DFT results

Q: What does DFT-r2SCAN give for hexagonal BaBeSi (space group P63/mmc)?
A: The D_calc is 3.96 g/cm3, the decomposition energy ΔE_d (compound minus competing phases) is 129 meV per atom, the cohesive energy is 3.73 eV per atom and the electronic DOS g(E_F) is 0.33 per eV per atom.

Task: estimate the r2SCAN+rVV10 result for trigonal KAl3SnP4(11-20) (space group P3m1).
Answer: E_vac − E_F 4.16 eV

Q: What does DFT-r2SCAN give for RbSc2F7 (space group Cmmm)?
A: The lattice thermal conductivity along the a axis at room temperature from the Boltzmann transport equation with r2SCAN is 3.06 W m⁻¹ K⁻¹, the κ_L along b at room temperature (r2SCAN, phonon BTE) is 1.75 W m⁻¹ K⁻¹, the lattice thermal conductivity along the c axis at room temperature (BTE, r2SCAN) is 3.40 W m⁻¹ K⁻¹, the MFP below which phonons contribute 50% of κ_lat at room temperature (r²SCAN, BTE) is 2.2 nm, the average lattice thermal conductivity κ_L at room temperature without isotope scattering (Boltzmann transport equation, r2SCAN) is 2.74 W m⁻¹ K⁻¹ and the four-phonon scattering fraction for heat-carrying modes at room temperature from the Boltzmann transport equation with r2SCAN is 17.7 %.

Task: estimate the an optimally tuned hybrid with spin-orbit coupling result for monoclinic GaGeO2N (space group C2/m).
Answer: computed band gap 4.33 eV

Task: estimate the DFT-r2SCAN result for trigonal NdTiNbO6 (space group P3).
Answer: bulk modulus 148 GPa

Task: estimate the DFT-r2SCAN result for AlB2-type HfB2 (space group P6/mmm).
Answer: bulk resistivity at room temperature 5.1 μΩ·cm
When it is measured, the resistivity is 10 μΩ cm.

Task: estimate the r2SCAN+rVV10 result for tetragonal AgGaSi2P4(101) (space group I-4) (remark: may be polar).
Answer: surface energy 1.10 J m⁻²

Q: What does DFT-r2SCAN give for hexagonal Sc2Zr3Sn3B (space group P63/mcm)?
A: The volume per atom is 20.5 Å³ per atom.

Task: estimate the DFT-r2SCAN result for trigonal Rb3Y2ScSe2S4 (space group P-3m1).
Answer: bulk modulus 45 GPa

Task: estimate the G₀W₀@r2SCAN result for monoclinic In4Se3S2 (space group C2/m).
Answer: G0W0 electron lifetime at 2 eV 4.2 fs, single-shot GW inelastic MFP of excited electrons at 2 eV 2.3 nm, single-shot GW inelastic MFP of excited electrons at 5 eV 1.1 nm, hot-hole lifetime at 2 eV (G0W0) 16.2 fs and G0W0 hole inelastic mean free path at 2 eV 4.5 nm

Q: What does DFT-r2SCAN give for tetragonal Al2WN3 (space group I4/mmm)?
A: The formation enthalpy is -0.71 eV per atom.

Task: estimate the DFT-r2SCAN result for tetragonal Sc2AsS (space group I41/amd).
Answer: formation enthalpy -1.88 eV per atom

Q: What does DFT-r2SCAN give for tetragonal LaSe2 (space group P4/nmm)?
A: The minimum plasma energy over polarizations is 0.17 eV, the ratio of the second-largest to the largest principal plasma energy is 1, the solar absorption efficiency of a flat surface is 50 %, the plasmonic figure of merit −ε′/ε″ at 1064 nm is 4.99, the R at 1064 nm is 71 % and the reflectivity difference ΔR between polarisations at λ = 1064 nm is 69 points.

Q: What does G₀W₀@r2SCAN, with spin-orbit coupling where it matters, at 300 K give for triclinic Cd2GeSiAs2P2 (space group P1) (start: r²SCAN, carriers: holes)?
A: The G0W0 hole density-of-states effective mass is 0.35 m_e.

Q: What does r2SCAN+U+rVV10 give for trigonal Fe6CO2F18 (space group P-3m1)?
A: The formation enthalpy is -2.48 eV per atom.

Task: estimate the DFT-r2SCAN result for orthorhombic YMg9 (space group Cmmm).
Answer: formation enthalpy -0.03 eV per atom

Task: estimate the r2SCAN+U result for monoclinic SrTa2V2O11 (space group Cc).
Answer: D_calc 5.11 g/cm3 and decomposition energy ΔE_d (compound minus competing phases) -5 meV per atom

Task: estimate the DFT-r2SCAN result for orthorhombic LaScTe3 (space group Pnma).
Answer: total magnetic moment per atom 0.00 μB per atom

Q: What does r2SCAN+U give for RbCrTiV2O8 (space group P-1)?
A: The MFP above which phonons contribute half of κ_L at room temperature from the Boltzmann transport equation with r²SCAN+U is 12.5 nm and the four-phonon contribution to the total scattering rate of heat-carrying phonons at room temperature (BTE, r2SCAN+U) is 8.2 %.

Q: What does DFT-r2SCAN give for rhombohedral La4NiOs7 (space group R-3m)?
A: The formation enthalpy is -0.09 eV per atom.

Q: What does DFT-r2SCAN give for rhombohedral NaBO2 (space group R-3c) (remark: without LO-TO splitting)?
A: The maximum zone-center phonon frequency (no LO-TO splitting) is 1582 cm⁻¹.

Q: What does Boltzmann equation in the hybrid HSE06 give for delafossite CuAlO2 (space group R-3m) (temperature: 300)?
A: The mean phonon thermal conductivity at room temperature from Boltzmann transport with the HSE06 hybrid functional is 61.14 W m⁻¹ K⁻¹, the HSE06-BTE phonon thermal conductivity at room temperature, minimised over all directions is 53.29 W m⁻¹ K⁻¹, the κ_ph anisotropy ratio (max/min, 300 K, HSE06-BTE) is 1.44, the mean relative phonon linewidth at room temperature (BTE, HSE06) is 0.83 % and the ratio of coherences' conductivity κ_C to total lattice thermal conductivity at room temperature (Boltzmann equation, HSE06) is 0.24 %.
Experiment gives CuAlO2 (R-3m) a thermal conductivity of 3.5 W/(m K) (delafossite, 298 K, bulk material).

Task: estimate the Boltzmann equation in r2SCAN+rVV10 result for BeGa2GeN4 (space group Pc).
Answer: coherence fraction κ_C/(κ_P + κ_C) at room temperature from r2SCAN BTE calculations 0.22 %, κ_L,max/κ_L,min at room temperature (r2SCAN, BTE) 1.17, lowest directional κ_L at room temperature (r2SCAN, phonon BTE) 64.13 W m⁻¹ K⁻¹, mean relative spectral width of the phonon modes at room temperature from Boltzmann transport theory at the r²SCAN level 0.26 % and average lattice thermal conductivity at room temperature (r2SCAN+rVV10) 71.1 W m⁻¹ K⁻¹

Q: What does DD-r2SCANH give for monoclinic BeB2O4 (space group P21/c)?
A: The computed band gap is 12.25 eV.

Q: What does r2SCAN, intrinsic part, bands filled at 300 K give for trigonal AuSb4Te7 (space group P-3m1)?
A: The r2SCAN spin Hall conductivity with spin polarization parallel to the spin current is 93 ħ/e S/cm and the σ_SH (r2SCAN) is 104 ħ/e S/cm.

Q: What does DFT-HSE06 give for tetragonal BaMgSi (space group P4/nmm)?
A: The computed band gap is 0.00 eV.

Q: What does DFT-HSE06 give for monoclinic K2InGaSn4 (space group Cc)?
A: The computed band gap is 0.87 eV.

Task: estimate the DFT-r2SCAN result for Ba2ZrPoO6 (space group Fm-3m).
Answer: D_calc 6.95 g/cm3, decomposition energy ΔE_d (compound minus competing phases) 25 meV per atom and cohesive energy 5.65 eV per atom

Q: What does DFT-r2SCAN give for the (10-14) surface of Cu2GaAlO4 (space group R-3m)?
A: The surface energy is 0.92 J m⁻².

Task: estimate the r2SCAN+rVV10 result for rhombohedral AsPO4(10-11) (space group R3) (remark: may be polar).
Answer: surface energy 1.80 J m⁻²

Task: estimate the DFT-r2SCAN result for LaRu2RhB2 (space group Cccm).
Answer: formation enthalpy -0.57 eV per atom

Task: estimate the r2SCAN+rVV10 result for tetragonal MgAl2SiP4(121) (space group I-4).
Answer: surface energy 1.15 J m⁻²